Simulation summary

cobalt germanide (CoGe) in R-3m
functional: LDA (VWN)
net magnetization: 0.00 μ_B/atom

Sr-Mg compound SrMg in Pm-3m, same cell size and shape as SrHg
functional: SevenNet-l3i5 (machine-learned potential)
v_L (polycrystal): 3.994 km/s
polycrystalline shear wave velocity: 1.917 km/s
Debye temperature from elastic wave velocities: 201.0 K

scandium indium gallium oxide (ScInGa2O6) in R3
functional: DFT (PBEsol)
Hill-averaged shear modulus G_H: 79.45 GPa
isotropic Young's modulus in the Voigt–Reuss–Hill (VRH) scheme: 209.7 GPa
C11: 329.8 GPa
C12: 163.0 GPa
C13: 126.3 GPa

ordered IrAuGa1.5Al1.5 in Pm, uniaxial strain ε = +0.8% along [001]
functional: DFT-LDA
density of states within about 0.2 eV of the Fermi energy: 0.215 states/eV per atom
E_strain: 0.513 meV atom⁻¹
σ (uniaxial, tension positive): 1.298 GPa

WMo in Cmme, +1% biaxial strain in the (100) plane
functional: CHGNet 0.3.0 (machine-learned potential)
atomic volume: 16.2 Å³/atom

ordered Hf0.25Zr0.5Ti0.25Si in Pmm2, under 12 GPa pressure
functional: PET-MAD-S 1.6 (machine-learned potential)
atomic volume: 15.5 Å³/atom

beta-Si3N4 in P63/m, P63 before optimization
functional: DFT (PBE)
relative energy vs. the P63/m polymorph: -0.02 meV atom⁻¹

vanadium hydride (V2H) in I41/amd, (100) biaxial strain, ε = +1%
functional: DFT (PBE)
unit cell dimension c: 6.761 Å
ρ_calc: 5.837 g/cc
average nearest-neighbor distance: 1.817 Å
minimum first-shell coordination distance d_min of H: 1.816 Å
distance from hydrogen to the furthest atom in its first coordination sphere: 1.818 Å
lattice strain perpendicular to the (100) planes: -0.830 %
lab value: unstrained V2H (β1, tetragonal, I41/amd): a = 6.001, c = 6.619 Å